Calculated properties

Formula, Symmetry, Case, Functional, Remark, Result
amorphous In-Ga-Zn oxide (In:Ga:Zn = 10:1:1), -, "O atom (bonded to 3 In; 3.08 Å from the defect) at an O vacancy (charge 0; the missing O was bonded to 2 In and 1 Ga; nearest metals In at 1.7 Å, Ga at 1.8 Å, In at 2.6 Å, Zn at 3.7 Å and Ga at 3.8 Å)", r2SCAN, not checked against measurements; a learned potential made the glass; with the core hole its sign may differ, "ΔEB(O 1s, initial state) with respect to the pristine-film O average 0.35 eV; initial-state contribution to the O 1s binding energy shift, referenced to the same atom with no defect present 0.25 eV"
"Mg-doped, O-deficient tetragonal HfO₂ (P42/nmc) with Mg on 6.25% of cation sites and compensating vacancies on 3.12% of O sites", -, "polar-phase (111) in-plane lattice, ε∥ = -2%, this phase in its lowest-energy epitaxial orientation, single quasirandom Hf₃₀Mg₂O₆₂ supercell", PBEsol, "not checked against measurements; the tetragonal cell is distorted, and is tetragonal only on average", mean high-frequency relative permittivity 4.87
vanadium disilicide (VSi₂), No. 180, N interstitial migration, RPBE on rescaled r²SCAN geometries, not checked against measurements; by separate channels that join only at a higher energy, migration energy Em within the (001) plane excluding ZPE 0.60 eV; ZPE-corrected (001) in-plane migration barrier (ZPE from r2SCAN) 0.56 eV
non-crystalline HfO₂ layer over a non-crystalline SiO₂ underlayer, -, "O atom (bonded to 1 O at 1.45 Å, 1 Si at 1.75 Å and 1 Hf at 2.33 Å; bonded to the added O; 1.7 Å into the amorphous SiO2 from the interface) at interstitial O (charge 0; 2.2 Å into the amorphous SiO2 from the interface) in a stack", PBEsol ΔSCF on HSE06 geometries, atoms' shifts narrowly missed their lab check; one small model of the interface; a final state kept from drawing electrons into an empty level; includes this model's interface dipole, ΔEB(O 1s) referenced to the average line position inside the a-HfO₂ layer without the defect 3.49 eV; initial-state contribution to the O 1s core-level shift relative to the mean line position inside defect-free amorphous HfO₂ 2.85 eV; final-state contribution to the O 1s core-level shift relative to the mean line inside defect-free amorphous HfO₂ 0.64 eV
amorphous In-Zn oxide (In:Zn = 2:1), -, "O atom (neighbours In at 2.21 Å (which has 4 O), Zn at 2.22 Å (5 O), In at 2.33 Å (6 O), In at 2.33 Å (5 O); 2.26 Å from the defect) at an O vacancy with one H 3.1 Å away (charge 0; as H on metal; the missing O was bonded to 3 In and 1 Zn; the metals nearest to the vacant site are In at 1.8 Å, In at 2.2 Å, In at 2.2 Å, In at 3.4 Å and In at 3.5 Å)", HSE06 on r²SCAN geometries, not checked against measurements; a learned potential made the glass; the structure isn't a minimum in HSE06; this form is never the stable one in HSE06, ¹⁷O a_iso -55.3 MHz; smallest-magnitude principal value of the ¹⁷O hyperfine tensor -41.5 MHz; ¹⁷O hyperfine principal value (intermediate in magnitude) -42.3 MHz; principal ¹⁷O HFCC (largest in magnitude) -82.1 MHz
InMe3 adsorbed on bare amorphous HfO2, -, "molecular adsorption, coverage 0.84 nm⁻²", r²SCAN+rVV10, "one small patch, and a learned potential made the glass; at best metastable, as a reacted form is lower in r2SCAN+rVV10", shortest adsorbate–surface C–Hf distance 2.44 Å; shortest adsorbate–surface H–Hf distance 2.25 Å; shortest adsorbate–surface In–O distance 2.16 Å; maximum change in In–C bond length upon adsorption 0.187 Å; maximum change in C–H bond length upon adsorption 0.014 Å
reaction Ru(C2H5)Cp(CO)2* → Ru(cyclo[CCHCHCHCH])(C2H5)(CO)2* + H* on Ru(10-15) precovered with 1.8 (Cp) per nm², -, 1.69 nm² surface supercell, optB88-vdW//rev-vdW-DF2, the same calculation in rev-vdW-DF2 missed its lab check on clean surfaces' barriers, activation energy from the adsorbed reactant 0.46 eV; apparent activation energy relative to the gas-phase reactant -2.73 eV
solid Ga(C5H7O3)3 (C5H7O3 has SMILES COC(=O)C=C(C)[O-]), -, "hypothetical molecular crystal isostructural with its aluminum counterpart, space group P1̄, 2 formula units per primitive cell", rev-vdW-DF2, -, lowest non-acoustic phonon frequency at the Gamma point 27 cm-1
ordered Sc₀.₁₂₅Al₀.₈₇₅N, No. 8, "Mn-on-Al substitution, ordered alloy, Wyckoff position 2a, coordinated by 4 N at an average distance of 1.91 Å", r2SCAN, -, "shortest Mn–N bond length, q = +2 1.78 Å; Mn dopant offset from the lattice site at q = +2 0.02 Å; shortest Mn–N bond length, q = +1 1.86 Å; Mn dopant offset from the lattice site at q = +1 0.07 Å; shortest Mn–N bond length, q = 0 1.97 Å; Mn dopant offset from the lattice site at q = 0 0.07 Å"
antipolar orthorhombic (Pbca) ZrO2 with uncompensated vacancies on 1.56% of the O sites, -, "clamped to the polar phase's (111) plane at -2% biaxial strain, in its own lowest orientation, Zr32O63 cell", r²SCAN+rVV10, -, effective coordination number around Zr 6.7; average bond length of Zr 2.134 Å; effective coordination number around O 3.4; average bond length of O 2.132 Å
amorphous Si3N4 with 4.3 NH2 and 4.3 NH per nm², -, "etch step (*N)2(*NH)SiF + HF(g) → (*N)(*NH)SiF2 + *NH (HF breaking the Si-N back bond (to *N), with a neighbouring group of the surface as the proton's relay), at the Si that starts bonded to F at 1.61, N at 1.70, N at 1.78 and N at 1.82 Å, whose 1.82 Å bond breaks, 1.16 nm² cell", HSE06-D3(BJ)//r²SCAN+rVV10, "not checked against measurements; one patch of a glass that a learned potential made; one site of one small amorphous model; the surface is metastable, as it has a lower form", "ΔE_ads prior to reaction (< 0 when bound) -0.64 eV; ΔE_rxn (separated reactants → product, best site found) -2.11 eV"
the product complex of the gas-phase protolysis Ti(N(CH3)2)3Cp + HI → Ti(N(CH3)2)3I + CpH, -, singlet, ωB97X-D3(BJ), -, molar entropy at 298 K and 1 bar referenced to the isolated reactants -113.7 J/(mol K); net Hirshfeld charge on the first reactant moiety 0.18 e